First-principles data

| Crystal | System | Theory | Remark | Hole optical mass [m0] | Unscreened plasma frequency [eV] |
|---|---|---|---|---|---|
| 2H-MoTe2 (P63/mmc) with Sb on 1% of the Te sites (2.6×10²⁰ cm⁻³) | bulk layered crystal, periodic array of neutral dopants, at the undoped r2SCAN+rVV10 lattice, no spin-orbit coupling | TASK on r²SCAN+rVV10 geometries | the same calculation in HSE06 missed its lab check; the mass is rough, as the band is strongly mixed; the sampled k-points may miss some valleys | 1.14 | 0.561 |
| AlAs (F-43m) with C on 6.25% of the As sites (1.4×10²¹ cm⁻³) | periodic array of neutral dopants, at the undoped r2SCAN lattice, no spin-orbit coupling | LAK on r²SCAN geometries | the same calculation in HSE06 missed its lab check | 0.598 | 1.77 |
| manganese-doped InP (F-43m) with a dopant concentration of 6.1×10²⁰ atoms/cm³ (3.12% of the indium replaced) | periodic array of neutral dopants, at the undoped r2SCAN+rVV10 lattice, site symmetry -43m, no spin-orbit coupling | LAK on r²SCAN geometries | the same calculation in HSE06 missed its lab check; the mass is rough, as the band is strongly mixed | 0.629 | 1.16 |
| InAlP2 (P-4m2) with Be on 12.5% of the In sites (1.4×10²¹ cm⁻³) | ordered alloy, periodic array of neutral dopants, at the undoped r2SCAN lattice, no spin-orbit coupling | LAK on r²SCAN geometries | the same calculation in HSE06 missed its lab check | 0.725 | 1.61 |
| Si3Ge (P-4m2) doped with zinc to 7.5×10²⁰ cm⁻³ (6.25% of the germanium sites) | ordered alloy, periodic array of neutral dopants, at the undoped r2SCAN lattice, no spin-orbit coupling | TASK on r²SCAN geometries | the same calculation in HSE06 missed its lab check; the band is ill-defined at some k-points | 0.372 | 2.37 |
| heavily silicon-doped AlSb (F-43m, 1.1×10²¹ dopant atoms/cm³ on 6.25% of the antimony sites) | periodic array of neutral dopants, at the undoped r2SCAN+rVV10 lattice, no spin-orbit coupling | r2SCAN meta-GGA | the same calculation in HSE06 missed its lab check | 0.446 | 1.82 |
| BN in the cubic F-43m structure with 1.56% of the B atoms replaced by Be (1.3×10²¹ cm⁻³) | periodic array of neutral dopants, at the undoped r2SCAN lattice, no spin-orbit coupling | TASK on r²SCAN geometries | the same calculation in HSE06 missed its lab check | 0.727 | 1.59 |
| GaAlAs2 (P-4m2) doped with magnesium to 3.4×10²⁰ cm⁻³ (3.12% of the gallium sites) | ordered alloy, periodic array of neutral dopants, at the undoped r2SCAN lattice, no spin-orbit coupling | TASK on r²SCAN geometries | the same calculation in HSE06 missed its lab check | 0.493 | 0.978 |
| 3C-SiC (F-43m) with Be on 6.25% of the Si sites (3.0×10²¹ cm⁻³) | periodic array of neutral dopants, at the undoped r2SCAN lattice, site symmetry -43m, no spin-orbit coupling | TASK on r²SCAN geometries | the same calculation in HSE06 missed its lab check; another form is close in energy, and other methods may prefer it; the band is ill-defined at some k-points; the mass is rough, as the band is strongly mixed | 0.789 | 3.25 |
| beryllium-doped AlAs (F-43m) with a dopant concentration of 6.8×10²⁰ atoms/cm³ (3.12% of the aluminum replaced) | periodic array of neutral dopants, at the undoped r2SCAN lattice, no spin-orbit coupling | HSE06 on r²SCAN geometries | this method missed its lab check | 0.527 | 1.34 |
| 2H-MoS2 (space group P63/mmc) with N replacing 1.56% of the S atoms (5.8×10²⁰ cm⁻³) | bulk layered crystal, periodic array of neutral dopants, at the undoped r2SCAN+rVV10 lattice, no spin-orbit coupling | LAK on r²SCAN+rVV10 geometries | the same calculation in HSE06 missed its lab check; the mass is rough, as the band is strongly mixed | 1.01 | 0.887 |